First-principles data

HfSnO4 [I41/amd]; HSE06; theoretical density: 7.787 g/cc; mean nearest-neighbor separation: 1.954 Å; a: 6.733 Å; cell parameter along the c axis: 6.795 Å; average bond length from Sn to its 4 closest atoms: 1.926 Å
InAl2N3 [R3]; DD-PBE0; calculated widest band gap in the vicinity of the Fermi level: 3.462 eV; calculated occupied-unoccupied gap: 3.462 eV
Nb$_9$Mo$_7$ [Pm$\bar{3}$m], $\mathrm{Sn_{Nb}}$ center (next to 7 Mo and 1 Nb), 1 in every 18 substituted; MACE-MPA-0 (machine-learned potential); ΔE$_{sub}$: 0.6 eV
In$_4$Ga$_4$P$_3$As$_5$ [P3m1], $\mathrm{Se_{P}}$ center (next to 3 Ga and 1 In), 1 in every 9 substituted; SevenNet-l3i5 (machine-learned potential); ΔE$_{sub}$: -0.6 eV
Mg$_6$RhAg(100) surface [I4/mmm], slab thickness = 11.4 Å; r²SCAN+SOC; N(E) within ~0.2 eV of E$_F$: 0.412 states/eV per atom
AgInSiSe$_4$ [I$\bar{4}$]; r2SCAN; a: 5.811 Å; cell parameter along the c axis: 10.80 Å
Au$_3$In$_2$Sb [Cmcm]; PET-OMat-S (machine-learned potential); bulk modulus B: 64 GPa
NbPtGe(11$\bar{2}$0) surface [P$\bar{6}$m2], slab thickness = 12.9 Å; PBEsol; work function φ: 4.8 eV
Ga4Al4Se7S [P3m1]; rVV10; calculated widest band gap in the vicinity of the Fermi level: 0.615 eV; calculated occupied-unoccupied gap: 0.615 eV
MgV$_4$O$_8$ [Pm]; PBEsol; N(E) within ~0.4 eV of E$_F$: 0.536 states/eV per atom; maximum atom-resolved spin moment: 1.315 Bohr magnetons
AuInTe$_2$(001) surface [I$\bar{4}$2m], slab thickness = 6.9 Å; HSEsol (remark: doubtful: it includes the strain energy of another functional's geometry); γ$_{surf}$: 0.1 J/m²
BaLaZnNbO$_6$ [P1], $\mathrm{v_{O}}^{0}$ center (site 1 of 6), 40-site supercell, all Δμ = 0 relative to the elemental phases; PBEsol; formation energy: 5.2 eV
Ba$_2$Pt$_3$CuGe$_4$ [C222]; HISS; N(E) within ~0.4 eV of E$_F$: 0.369 states/eV per atom
Fr2AsOF5 [I4mm]; LDA (remark: doubtful: it includes the strain energy of another functional's geometry); ΔH$_f$: -2.5 eV atom⁻¹
Ba$_5$Bi$_2$O$_2$ [P4/mmm], $\mathrm{Sn_{Bi}}$ center (12-fold site), 1 in every 8 substituted; HSE06; total magnetic moment per cell: 1 Bohr magnetons; maximum atom-resolved spin moment: 0.425 Bohr magnetons
Zr$_2$TiVS$_8$ [P$\bar{3}$m1], $\mathrm{Se_{S}}$ center (site 1 of 4), 1 in every 24 substituted; r²SCAN+D3(BJ); a: 3.526 Å; cell parameter along the c axis: 22.94 Å; mean dopant-site bond length (CN = 3): 2.574 Å; ΔV$_{atom}$/V$_{atom}$: 0.558 %
Mg$_2$ScSn [P4/mmm], $\mathrm{In_{Sn}}$ center, 1 in every 8 substituted; r2SCAN; a: 4.359 Å; cell parameter along the c axis: 4.560 Å; mean dopant-site bond length (CN = 12): 3.116 Å; ΔV$_{atom}$/V$_{atom}$: 0.127 %
Co$_2$AuCuSn$_4$ [P$\bar{3}$m1]; SevenNet-0 (machine-learned potential) (remark: without LO-TO splitting); ω$_{max}$(Γ): 208 cm^-1
MgScNi [P4/mmm]; r2SCAN; a: 3.190 Å; cell parameter along the c axis: 10.40 Å; theoretical density: 4.015 g/cc; mean nearest-neighbor separation: 2.755 Å; shortest interatomic distance d$_{min}$: 2.650 Å
NbWGeSi$_3$ [P4mm], $\mathrm{v_{W}}^{0}$ center, supercell size: 24 atoms; PBEsol+DMFT; largest long-lived d-shell local moment in the paramagnetic state: 0.068 Bohr magnetons; largest instantaneous d-shell magnetic moment: 1.719 Bohr magnetons
PbTe$_2$(100) surface [I4/mcm], slab thickness = 3.4 Å; MS1; N(E) within ~0.2 eV of E$_F$: 0.776 states/eV per atom
Mo4S2SeTe5 [P3m1], neutral Mo vacancy (site 2 of 4), 36-atom cell; r²SCAN+rVV10; average outward displacement of the defect's nearest neighbors: 0.043 Å; displacement d$_{max}$ of the most displaced host atom: 0.221 Å
Pt$_2$Ga$_2$Al(11$\bar{2}$0) surface [P$\bar{3}$m1], slab thickness = 12.7 Å; HSE06; work function φ: 4.8 eV
niobium carbide [P6$_3$/mmc]; rev-vdW-DF2; N(E) within ~0.4 eV of E$_F$: 0.389 states/eV per atom